According to r²SCAN+rVV10, the reaction Ta-O + H2S → Ta-SH + H-O of one molecule with one Ta-O bond in Ta2O5 in non-crystalline form (in the final state of the reaction at Ta in 6-fold O coordination, cleaving a typical 2.02 Å bond to O that linked 2 Ta at an angle of 167°) (remark: a learned potential made the glass; other bonds change too; the attacked bond doesn't fully break) has a Bader effective charge of the Ta being attacked of 2.89 e, an AIM charge on the departing oxygen atom of -1.25 e, a Bader charge of the sulfur from the molecule of -0.42 e and a net Bader charge on the transferring H of 0.66 e.